Calculated properties

Ca2Al3Si (space group R-3m) / r2SCAN meta-GGA / net spin moment 0.00 Bohr magnetons per atom
ordered Hf$_{0.25}$Zr$_{0.75}$O$_{2}$ (space group #1) / r2SCAN meta-GGA / net spin moment 0.00 Bohr magnetons per atom
Fe$_{4}$Ga (space group #87) / r2SCAN meta-GGA / net spin moment 2.08 Bohr magnetons per atom
Sr8As5Te (space group I-4) / r²SCAN+rVV10 / net spin moment 0.00 Bohr magnetons per atom
BiAsTe$_{3}$ (space group #160) / r²SCAN+rVV10 / net spin moment 0.00 Bohr magnetons per atom
Ag8Bi7OsF32 (space group C2/m) / r²SCAN0 / net spin moment 0.02 Bohr magnetons per atom
PrIr2Zn4 (space group P42/mnm) / r2SCAN meta-GGA (remark: 4f moments left out) / net spin moment 0.00 Bohr magnetons per atom
WRu3 (space group P-6m2) / r2SCAN meta-GGA / net spin moment 0.00 Bohr magnetons per atom
Tl$_{2}$CO$_{3}$ (space group #12) / r²SCAN+rVV10 / net spin moment 0.00 Bohr magnetons per atom
Cu2Mg28InAlO32 (space group Cmmm) / r²SCANh / net spin moment 0.00 Bohr magnetons per atom
NiMn$_{2}$N$_{2}$ (space group #139) / r2SCAN meta-GGA / net spin moment 0.03 Bohr magnetons per atom
Pd$_{5}$HgSb (space group #123) / r2SCAN meta-GGA / net spin moment 0.00 Bohr magnetons per atom
CrNbI$_{6}$ (space group #162) / r2SCAN meta-GGA (remark: the magnetic order is undecided) / net spin moment 0.00 Bohr magnetons per atom
α-SrAl$_{2}$O$_{4}$ / r²SCANh / net spin moment 0.00 Bohr magnetons per atom
Sc5Sb4Se (space group R-3m) / r2SCAN meta-GGA / net spin moment 0.00 Bohr magnetons per atom
SrZnB$_{2}$O$_{5}$ (space group #5) / r²SCAN+rVV10 / net spin moment 0.00 Bohr magnetons per atom
TiGe$_{64}$ (space group #215) / r2SCAN meta-GGA / net spin moment 0.04 Bohr magnetons per atom
Pb (space group #225) / r²SCAN+rVV10 / net spin moment 0.00 Bohr magnetons per atom
Tm$_{5}$Rh$_{2}$In$_{4}$ (space group #55) / r2SCAN meta-GGA (remark: 4f moments left out) / net spin moment 0.00 Bohr magnetons per atom
PrHfSbO$_{6}$ (space group #149) / r2SCAN meta-GGA (remark: 4f moments left out) / net spin moment 0.00 Bohr magnetons per atom
Rb$_{3}$Tl$_{3}$Bi$_{2}$ (space group #63) / r²SCAN+rVV10 / net spin moment 0.00 Bohr magnetons per atom
Ti6Mn5Al (space group Immm) / r2SCAN meta-GGA / net spin moment 0.40 Bohr magnetons per atom
Ag$_{2}$ZnSiTe$_{4}$ (space group #82) / r2SCAN meta-GGA / net spin moment 0.00 Bohr magnetons per atom
TlLaP$_{2}$S$_{6}$ (space group #14) / HSE06 hybrid DFT / net spin moment 0.00 Bohr magnetons per atom
Sc$_{4}$S (space group #166) / r²SCAN+rVV10 / net spin moment 0.00 Bohr magnetons per atom
WFe2 (space group P63/mmc) / r2SCAN meta-GGA / net spin moment 1.73 Bohr magnetons per atom
β-Al$_{2}$Te$_{3}$ / r²SCAN+rVV10 / net spin moment 0.00 Bohr magnetons per atom
As$_{8}$Se$_{3}$ (space group #166) / r²SCAN+D4 / net spin moment 0.00 Bohr magnetons per atom
Zn7ReO8(O2)4 (space group P1) / r2SCAN meta-GGA (remark: the magnetic order is undecided) / net spin moment 0.04 Bohr magnetons per atom
Bi$_{3}$AsS$_{6}$ (space group #11) / r2SCAN meta-GGA / net spin moment 0.00 Bohr magnetons per atom
Zn$_{8}$Ge$_{4}$Si$_{4}$BiP$_{15}$ (space group #1) / r²SCANh / net spin moment 0.00 Bohr magnetons per atom
LiPd$_{2}$Bi$_{2}$ (space group #71) / r2SCAN meta-GGA / net spin moment 0.00 Bohr magnetons per atom